With r2SCAN+rVV10, we obtain for rhombohedral Rb6NbI12 (R-3, #148) a principal component of the electric field gradient at the rubidium site of 3.16 ×10²¹ V/m², a Rb quadrupolar asymmetry parameter ηQ of 0.88, a magnitude of CQ(Rb) of 10.2 MHz, a highest nuclear quadrupole resonance frequency of rubidium of 5.72 MHz, a principal component of the electric field gradient at the niobium site of -0.22 ×10²¹ V/m² and a Nb quadrupolar asymmetry parameter ηQ of 0.00.

With r2SCAN meta-GGA, we obtain for monoclinic ZrB12H12 (C2/c, #15) a net magnetic moment μ of 0.00 μB per atom.

Calculations on orthorhombic MnFe6Al5 (Cmmm, #65) with r2SCAN meta-GGA yield a g(EF) of 0.62 per eV per atom.

With r2SCAN+rVV10 shifted to the HSE06 gap, we obtain for tetragonal NaAg3Br4 (I-42m, #121) a long-wavelength refractive index of 1.85, a clamped-ion dielectric permittivity ε(∞) of 3.42, a real part of the complex refractive index at 589 nm of 1.91, a Δn(λ → ∞) of 0.005, a birefringence (λ = 589 nm) of 0.005 and an Abbe number Vd of 16.

With r2SCAN meta-GGA, we obtain for K4ZnW3O12 (P-1) an electron m* at 11° relative to the a axis of 11 mₑ, an electron effective mass in a direction tilted 5 degrees from the c axis of 20 mₑ and a me* at 2° from the (010) plane normal of 28 mₑ.

Calculations on monoclinic Tb5O4(SeO3)2Cl3 (C2/m, #12) with r2SCAN meta-GGA yield an electron effective mass me* along the b direction of 0.92 mₑ, an electron effective mass in a direction tilted 2 degrees from the c axis of 1.7 mₑ and an effective mass of conduction electrons along a direction inclined 2° to the reciprocal lattice vector a* of 20 mₑ.

With HSE06 hybrid DFT, we obtain for TlCaMnBr6 (P-3) a calculated smallest direct gap of 1.09 eV and a calculated band gap including spin-orbit coupling of 0.99 eV.

With r2SCAN meta-GGA, we obtain for SrPt2AlGe (P4/nmm) a plasma frequency ωp of 5.04 eV, an rms Fermi velocity ⟨v_F²⟩^(1/2) of 6.08 ×10⁵ m/s, a ρ0λ product of 12.1 ×10⁻¹⁶ Ω m², a minimum plasma energy ħω_p of 3.91 eV, a largest principal plasma frequency of 5.52 eV and a resistivity–mean free path product along the best axis of 9.73 ×10⁻¹⁶ Ω m².

Calculations on monoclinic KBCl4 (P2_1/m, #11) with r2SCAN+rVV10 shifted to the HSE06 gap yield a b-axis refractive index at 589 nm of 1.62, a 589 nm refractive index for polarization 35° off the c-axis of 1.62 and an index of refraction at 589 nm along a principal axis tilted 43° from a of 1.64.

Calculations on Na2MnS3 (C2/m) with r2SCAN meta-GGA yield a DOS effective mass md* of the conduction band of 5.8 mₑ, an effective density of states for electrons at T = 300 K of 3.5e+20 cm⁻³, an energy separation to the next conduction band of the same spin of 0.11 eV, a hole mass of 1.3 mₑ, a hole DOS effective mass of 2.3 mₑ and an effective density of states in the valence band at 300 K of 8.8e+19 cm⁻³.

With r2SCAN+rVV10, we obtain for monoclinic KCu2IBr2 (P2_1/m, #11) a 4p orbital population per Br atom (occupied states) of 5.6 and a mean energy of the filled bromine 4p states measured from the valence band edge of -2.95 eV.

With r2SCAN shifted to the HSE06 gap, we obtain for trigonal TlBaScF6 (P312, #149) a long-wavelength refractive index of 1.58, a clamped-ion dielectric permittivity ε(∞) of 2.48, a real part of the complex refractive index at 589 nm of 1.60, a Δn(λ → ∞) of 0.019, a birefringence (λ = 589 nm) of 0.018 and an Abbe number Vd of 43.